Calculated properties

reaction ZrBr* + H* → Zr* + HBr* on Al-terminated D023-ZrAl3(110) | harmonic transition-state theory on rev-vdW-DF2 (remark: this method missed its lab check on barriers; a lower minimum lies just before the saddle) | log10 of the forward rate constant in site⁻¹ s⁻¹ at 200 °C and unit coverages -14.4 | log10 of the forward rate constant in site⁻¹ s⁻¹ at 300 °C and unit coverages -9.5 | log10 of the forward rate constant in site⁻¹ s⁻¹ at 400 °C and unit coverages -6.1
tetragonal rutile O$_{2}$Sn, zinc incorporated on the tin sublattice, total spin moment of 2 μB in the 0 charge state and 1 μB in the -1 charge state | DD-r2SCAN (remark: the same atoms are lower as another defect; such values missed their lab check) | vertical emission energy for radiative capture of an electron by the defect in charge state 0 0.93 eV | Franck-Condon photoionization energy for electron release from charge -1 3.55 eV | E$_{em}$ for hole capture at q = -1 (vertical, if radiative) 0.44 eV | vertical photoionisation energy for hole release from charge state 0 3.06 eV
zinc-blende ZnSe [F-43m], interstitial H next to interstitial H, charge 0, D2d symmetry, local vibrational mode: the 3rd highest of 3, mainly a rattling of the whole H2 molecule | PBEsol at r2SCAN's lattice | ω$_{harm}$ (64-site cell, 1 k-point) 578 cm^-1
N diffusion along the coincidence interface of Mo(110) with Ru(0001), matched at 15:16 surface cells, rotated by 24.7°, Ru strained by 3% and 0.9% | PBEsol (remark: the same calculation in r2SCAN missed its lab check; an idealized interface) | diffusion activation energy along [$\bar{1}$11], including any defect formation 1.30 eV | diffusion activation energy along [1$\bar{1}$2], including any defect formation 1.30 eV | minimum activation energy over directions, referenced to bulk diffusion 0.51 eV | minimum Q$_{gb}$ plus segregation energy, relative to lattice diffusion -0.32 eV
TiN [Fm-3m], ordered alloy with Al on 1 of 8 Ti sites, neutral Ti7AlN8 cell of symmetry Fm-3m, in tension along [100], other stresses relaxed | r2SCAN | true stress at 15% tensile strain 33.3 GPa | true stress at 17.5% tensile strain 32.7 GPa | true stress at 20% tensile strain 31.5 GPa
cyclo[CCHCH$_{2}$CH$_{2}$CHCHCH$_{2}$CH]_ads → cyclo[CCH$_{2}$CH$_{2}$CHCCHCH$_{2}$CH]_ads + H_ads at the platinum (111) surface | r2SCAN+rVV10//rev-vdW-DF2 (remark: the same calculation in rev-vdW-DF2 missed its lab check) | forward activation barrier from the adsorbed reactant 0.47 eV
HCHO adsorbed on Mo(110) precovered with 1.1 PhMe per nm², slab cell with a surface area of 1.75 nm² | r2SCAN+rVV10//rev-vdW-DF2 (remark: the same calculation in rev-vdW-DF2 missed its lab check on clean surfaces) | adsorption energy E$_{ads}$ (negative = bound) -2.69 eV
bare Ru(0001) surface, band of the antisymmetric deformation of CH3 bonded to three Ru (2 modes per cell) at the reacting site after the step InMe3 → InMe2* + Me*, 1.0 nm² per periodic cell | PBEsol (remark: such values missed their lab check in r2SCAN+rVV10; the product may have lower forms) | intensity-weighted ⟨ν̃_harm⟩ 1221 cm^-1